- bare tetragonal SrTiO3(001), SrO-ended, ordered monolayer of the amine C10H6F17N (R-NH2 → RNH2*, R = 1H,1H,2H,2H-perfluorodecyl): rev-vdW-DF2 (remark: this kind of calculation missed its lab check) packing density with the lowest energy per molecule (out of 1.65, 2.2 and 3.3) 1.65 molecules/nm²
- bare TiN(100), ordered monolayer of the sulfonic acid C6H6O3S (R-SO3H → RSO3* + ½ H2, R = phenyl): BEEF-vdW on rev-vdW-DF2 geometries (remark: this kind of calculation missed its lab check) packing density with the lowest energy per molecule (out of 3.2, 3.74 and 4.48) 3.20 molecules/nm²
- bare Ta(110) surface, ordered monolayer of the sulfonic acid C10H5F17O3S (R-SO3H → RSO3* + ½ H2, R = 1H,1H,2H,2H-perfluorodecyl): r²SCAN+rVV10 on rev-vdW-DF2 geometries (remark: this kind of calculation missed its lab check) packing density with the lowest energy per molecule (out of 2.61, 3.26 and 3.72) 3.26 molecules/nm²
- bare Ni(111) surface, ordered monolayer of the carboxylic acid C12H24O3 (R-COOH → RCOO* + ½ H2, R = 11-hydroxyundecyl): BEEF-vdW on rev-vdW-DF2 geometries (remark: this kind of calculation missed its lab check) packing density with the lowest energy per molecule (out of 3.85, 4.81 and 5.5) 3.85 molecules/nm²
- pristine (10-10) surface of wurtzite ZnO, ordered monolayer of the phosphonic acid C11H25O4P (R-PO(OH)2 → RPO3H* + H*, R = 11-hydroxyundecyl, H* on a surface anion): BEEF-vdW on rev-vdW-DF2 geometries (remark: this kind of calculation missed its lab check; at one density or more, a proton has passed between the heads, so the equation gives their average form; at one density or more, protons moved, so the layer isn't quite the equation's product) packing density with the lowest energy per molecule (out of 2.39, 2.98 and 3.98) 2.98 molecules/nm²
- unmodified AlN (10-10) surface, ordered monolayer of the thiol C6H6S (R-SH → RS* + H*, R = phenyl, H* on a surface anion): r²SCAN+rVV10 on rev-vdW-DF2 geometries (remark: this kind of calculation missed its lab check) packing density with the lowest energy per molecule (out of 2.59, 3.24 and 4.32) 2.59 molecules/nm²
- bare Ag(111), ordered monolayer of the thiol C11H22S (R-SH → RS* + ½ H2, R = undec-10-enyl): optB88-vdW on rev-vdW-DF2 geometries (remark: this kind of calculation missed its lab check; without the metal adatoms that real thiolates bind) packing density with the lowest energy per molecule (out of 3.97, 4.63 and 5.56) 4.63 molecules/nm²